Calculated properties

formula	space group	method	cell length a [angstrom]	b-axis length [angstrom]	unit-cell edge length c [angstrom]	crystallographic density D_x [g/cc]	average nearest-neighbor distance [angstrom]	lattice angle β of the conventional cell [deg]
Pb6S2SeTe3	C2/m	r2SCAN	7.700	13.34	7.690	7.891	3.079	109.5